EtCOOH adsorbed on bare Ru(0001), coverage 0.99 per nm², intact | rev-vdW-DF2 | length of the shortest adsorbate-to-surface O-Ru bond: 2.14 Å
O2 adsorbed on a bare RuO2(110) slab, coverage 0.85 per nm², intact | r2SCAN+rVV10 (remark: the slab's magnetism is unchecked; the slab's magnetism is probably much exaggerated) | length of the shortest adsorbate-to-surface O-Ru bond: 2.07 Å | largest change in O–O bond distance upon adsorption: 0.103 Å
CH3COOH adsorbed on clean RuAl(110), coverage 1.00 per nm², intact | r2SCAN+rVV10 | length of the shortest adsorbate-to-surface O-Ru bond: 2.21 Å | length of the shortest adsorbate-to-surface C-Ru bond: 2.09 Å | length of the shortest adsorbate-to-surface O-Al bond: 1.93 Å | maximum change in C–O bond length upon adsorption: 0.145 Å | largest change in C–C bond distance upon adsorption: 0.006 Å | maximum change in C–H bond length upon adsorption: 0.005 Å